Calculated properties

Ta3Nb [Fm-3m] was studied in r2SCAN meta-GGA, where its minimum tantalum–niobium bond distance d_min equals 2.86 angstrom and its minimum Ta–Ta interatomic distance equals 2.86 angstrom.
As measured, AlCu3 (bcc, Im-3m) has a Young's modulus of 81.4 GPa (polycrystal, 873 K). AlCu3 [Pm-3n, cubic] was studied in r2SCAN meta-GGA, where its shear modulus G equals 43.1 GPa, its Young's modulus E equals 118 GPa, its Poisson's coefficient ν equals 0.37, its ρ equals 7.39 g/cm3, its bulk modulus equals 147 GPa and its universal elastic anisotropy (A_U) equals 6.1.
Within r2SCAN meta-GGA, Al2Au3Ca2 [Cmcm, orthorhombic] is found to have a ratio of absorption cross-section to particle volume for a small sphere suspended in water at wavelengths of 400 to 700 nm of 24 μm²/μm³ and a ratio of absorption cross-section to particle volume for a small sphere suspended in water at wavelengths of 700 to 1350 nm of 5.8 μm²/μm³.
Within r2SCAN meta-GGA, MnPdPtZn [I-4m2, tetragonal] is found to have a ΔE_f of -0.6 eV per atom.
C6H5AlO6P2 [P2_1/c, monoclinic] was studied in r²SCAN+rVV10, where its ρ equals 2.13 g/cm3.
Ga3Ge2NbO14Sr3 [P321, trigonal] was studied in r2SCAN meta-GGA, where its electric field gradient V_zz at Sr equals 3.83 ×10²¹ V/m², its EFG asymmetry (Sr) equals 0.63, its Sr NQCC (absolute value) equals 28.2 MHz, its Sr NQR frequency ν_NQR (highest line) equals 4.55 MHz, its electric field gradient V_zz at Ga equals -5.80 ×10²¹ V/m² and its EFG asymmetry (Ga) equals 0.03.
Within HSE06 hybrid DFT, Cu3(TeO3)2I2 [C2/m] is found to have a calculated smallest direct band-gap energy E_g,dir of 2.72 eV and a calculated E_g (with SOC) of 2.52 eV.
In2IrLa4 [C2/m, monoclinic] was studied in r2SCAN meta-GGA, where its lanthanum 5d occupation number per atom equals 2.1, its barycentre of the filled part of the La 5d band referenced to the Fermi energy equals -1.69 eV, its lanthanum 4f occupation number per atom equals 0.2, its barycentre of the filled part of the La 4f band referenced to the Fermi energy equals -1.57 eV, its iridium 5d occupation number per atom equals 7.9 and its barycentre of the filled part of the Ir 5d band referenced to the Fermi energy equals -2.79 eV.
Within r2SCAN meta-GGA, CuPd9Zr2 [P4/mmm, tetragonal] is found to have an average QTAIM atomic volume of Zr of 12.3 Å³, an average QTAIM atomic volume of Pd of 16.5 Å³ and an average QTAIM atomic volume of Cu of 12.0 Å³.
GaPt6Sn [I-42m, tetragonal] was studied in r2SCAN meta-GGA, where its electric field gradient V_zz at Ga equals -0.66 ×10²¹ V/m², its EFG asymmetry (Ga) equals 0.00, its Ga NQCC (absolute value) equals 2.74 MHz, its Ga NQR frequency ν_NQR (highest line) equals 1.37 MHz, its electric field gradient V_zz at Sn equals -0.97 ×10²¹ V/m² and its EFG asymmetry (Sn) equals 0.00.
AuRbS2SeU [Cmcm, orthorhombic] was studied in r²SCAN+rVV10, where its normalized first moment of the occupied U 5f projected density of states about the VBM equals -0.81 eV, its selenium 4p occupation number per atom equals 4.6, its normalized first moment of the occupied Se 4p projected density of states about the VBM equals -3.07 eV, its sulfur 3p occupation number per atom equals 4.6 and its normalized first moment of the occupied S 3p projected density of states about the VBM equals -3.19 eV.
BaCaTe3Zn [Cmcm, orthorhombic] was studied in HSE06 hybrid DFT, where its calculated bandgap equals 2.0 eV.